First-principles data

Formula	Symmetry	Functional	Formation energy from the elements [eV per atom]
intermetallic Cr3Zn	Cmmm, #65	r2SCAN	0.31